When tetragonal ordered Sr0.25Ca0.75S [P4/mmm, #123] is calculated with PBEsol, the calculated bandgap is 2.19 eV.
We ran PBEsol+D3 on sphalerite zinc(II) selenide (under uniaxial strain of +3% in the [111] direction) and found that its calculated bandgap is 0.94 eV. Experiment gives unstrained ZnSe (F-43m) a band gap of 2.58 eV (298 K, direct).
When Al5P4Sb [I-4] is calculated with r²SCAN, the lowest Γ-point phonon frequency excluding acoustic modes (imaginary reported as negative) is 123.9 cm-1, the mean phonon thermal conductivity κph at a temperature of 300 K is 31.20 W/m·K, the lattice contribution to the thermal conductivity normal to the c axis at 300 K is 31.59 W/m·K, the c-axis lattice thermal conductivity at 300 K is 30.44 W/m·K and the Tr(κL)/3 at 300 K with zero isotopic mass variance is 31.55 W/m·K.
We ran HSE06 on rhombohedral Au5Sn [R32, #155] (remark: without LO-TO splitting) and found that its ω_max(Γ) is 130 cm-1.
When monoclinic rubidium ozonide [P21, #4] is calculated with MACE-MPA-0 (machine-learned potential) (remark: doubtful: it relaxed to a cell whose proportions differ from the given one's by over 8%), the heat of formation is -0.82 eV/atom.
We ran PBEsol on triclinic Ag2AlAsS4 [P1, #1] ((001) biaxial strain, ε = +1.6%) and found that its calculated direct band gap is 1.280 eV.
We ran r²SCAN on monoclinic Y2SeS2 [C2/c, #15] and found that its density ρ is 3.917 g cm⁻³, its average nearest-neighbor distance is 2.736 angstrom, its cell length a is 7.144 angstrom, its lattice parameter b is 11.77 angstrom, its cell length c is 6.927 angstrom and its interaxial angle β in the conventional cell is 110.8 deg.
When tetragonal Ag2SI4 [I4/m, #87] is calculated with optB88-vdW, the calculated bandgap is 1.16 eV.
When orthorhombic Ca2IrRhN2 [Pmmm, #47] (constrained to the Sr2IrRhN2 lattice) is calculated with r2SCAN+SOC, the DOS within ~0.2 eV of EF is 0.338 states/eV per atom.
We ran optB86b-vdW on monoclinic ordered K0.5Rb0.5BiS2 [C2, #5] and found that its reciprocal of the direction-averaged inverse hole effective mass is 2.863 m₀.
We ran PBE0-1/3 on tetragonal MgInAlTe4 [I-4, #82] (under uniaxial strain of -1% in the [100] direction) and found that its calculated direct band gap is 3.445 eV.
We ran PET-OMat-S (machine-learned potential) on CoPt2Si6 [P-3m1] and found that its volume per atom is 15.1 A^3/atom.
When trigonal ordered Hf0.25Zr0.25Ti0.5S2 [P3m1, #156] is calculated with LDA, the calculated bandgap is 0.00 eV.
When Ti4C3N [Cmmm] is calculated with r²SCAN (remark: doubtful: two programs disagree under PBEsol), the heat of formation is -1.31 eV/atom.
When rhombohedral AgRhS2 [R-3m, #166] is calculated with HISS, the volume per atom is 19.2 A^3/atom.
When rhombohedral ordered CdIn0.5Al1.5O4 [R-3m, #166] is calculated with LDA, the heat of formation is -2.66 eV/atom.
When hexagonal Zr3Ti3SiAs2 [P-62m, #189] is calculated with HSE06, the calculated bandgap is 0.00 eV.
When triclinic ordered CdS0.25Te0.625Se0.125 [P1, #1] is calculated with HSE06, the ω_max(Γ) of the simulation cell is 258.8 cm-1 and the mixing enthalpy with respect to Pmn21 Cd4SSe3 and Pmn21 Cd4STe3 is 3.251 meV per atom.
When Li3SO4F [P-43m] is calculated with TPSS (remark: doubtful), the reciprocal of the direction-averaged inverse hole effective mass is 5.110 m₀.
We ran r²SCAN on orthorhombic V2MoCr [Immm, #71] and found that its cell length a is 4.209 angstrom, its lattice parameter b is 4.223 angstrom, its cell length c is 5.962 angstrom, its density ρ is 7.832 g cm⁻³, its average nearest-neighbor distance is 2.578 angstrom and its avg. distance from Cr to its 8 NNs is 2.581 angstrom.
We ran PBEsol on monoclinic Sr2Ag2Se3 [C2/m, #12] and found that its volume per atom is 24.8 A^3/atom.
When tetragonal ordered Ba0.5Sr0.5TaO3 [P4/mmm, #123] (sheared by +1.2% between the [001] and [110] axes) is calculated with PBEsol, the DOS within ~0.2 eV of EF is 0.237 states/eV per atom, the E(ε) − E(0) is 0.335 meV per atom and the τ is 0.702 GPa.
When BaCaPd [P21/m] is calculated with PET-OMat-S (machine-learned potential), the lowest Γ-point phonon frequency excluding acoustic modes (imaginary reported as negative) is 56.45 cm-1.
We ran PBEsol on MgAl2O4 spinel [Fd-3m] (-4.5% uniaxial strain along [111]) and found that its lowest Γ-point phonon frequency excluding acoustic modes (imaginary reported as negative) is 245.3 cm-1, its mean phonon thermal conductivity κph at a temperature of 300 K is 37.51 W/m·K, its lattice contribution to the thermal conductivity normal to the c axis at 300 K is 36.29 W/m·K, its c-axis lattice thermal conductivity at 300 K is 39.96 W/m·K and its Tr(κL)/3 at 300 K with zero isotopic mass variance is 37.96 W/m·K. When unstrained MgAl2O4 (spinel, Fd-3m) is measured, the thermal conductivity is 15.1 W/(m K) (ceramic).
We ran r²SCAN on brannerite-type copper(II) metavanadate [C2/m, #12] (remark: doubtful: the cells may differ in a second way, such as a distortion that only some of them made, so their differences needn't come from the stated change) and found that its density ρ is 4.381 g cm⁻³, its average nearest-neighbor distance is 1.727 angstrom, its cell length a is 9.197 angstrom, its cell length c is 6.508 angstrom and its interaxial angle β in the conventional cell is 109.0 deg.
When orthorhombic Fr2BiP2 [Fmmm, #69] is calculated with MN12-SX, the calculated bandgap is 0.29 eV.
We ran r2SCANh on rhombohedral ordered Sc0.75Al0.25N [R-3m, #166] and found that its calculated direct band gap is 2.594 eV.
We ran PBEsol on triclinic ordered Na0.5Li1.5ZnGeSe4 [P1, #1] and found that its heat of formation is -0.74 eV/atom.
When monoclinic Cs2KCo3Se6 [C2/m, #12] ((100) biaxial strain, ε = -2.4%) is calculated with MACE-MPA-0 (machine-learned potential), the E(ε) − E(0) is 5.940 meV per atom and the average in-plane stress (σxx + σyy)/2 (tensile > 0) is -1.802 GPa.
We ran PBEsol on tetragonal ordered Sn0.5Ge0.5S2 [P-42c, #112] (remark: doubtful) and found that its reciprocal of the direction-averaged inverse hole effective mass is 7.344 m₀.
We ran BEEF-vdW on SrPtSO6 [P312] and found that its lowest Γ-point phonon frequency excluding acoustic modes (imaginary reported as negative) is 120.7 cm-1.
We ran HSE06 on Cd3HgS2Te2 [P3m1] (at 6 GPa) and found that its calculated bandgap is 0.60 eV.